{"formula": "ordered Si0.5Ge0.5", "sg": "No. 186", "case": "keeping the SiSn lattice", "xc": "DFT (PBE)", "remark": "doubtful", "C44 [GPa]": 31.39, "Poisson's ratio (Hill)": -0.110, "longitudinal sound velocity vl (polycrystalline) [km s⁻¹]": 4.671, "aggregate shear-wave velocity VS [km s⁻¹]": 3.463, "θD from elastic constants [K]": 365.6}
{"formula": "In3GaP4", "sg": "P-43m", "xc": "PET-OMAD-S (machine-learned potential)", "lowest optical-branch frequency at the BZ center (negative for an imaginary mode) [cm-1]": 64.07}
{"formula": "MgMnO3", "sg": "No. 148", "xc": "SevenNet-0 (machine-learned potential)", "remark": "not the ground state", "volume per atom [Å³ per atom]": 10.1}
{"formula": "Ag2TaNbO6", "sg": "R3", "case": "+4.5% biaxial strain in the (0001) plane", "xc": "HSE06@PBE", "computed smallest direct gap [eV]": 3.513}